Calculated properties

## short-circuited Mo(110)/Hf0.5Zr0.5O2(001)/Mo(110) capacitor with a polar Pca2_1 film, 8 cation planes thick, ordered alloy, at +1% biaxial strain, bcc Mo strained to fit the film, abrupt single-domain model, polarization counted from cubic fluorite, at the interface that the polarization points toward
r2SCAN+rVV10 results
remark: not checked against measurements; the film reconstructed here
Hf(film)–Mo(electrode) contacts per unit interface area: 12.4 per nm²
minimum Hf(film)–Mo(electrode) interatomic distance d_min: 2.98 Å
interatomic distance averaged over Hf(film)···Mo(electrode) contacts: 3.23 Å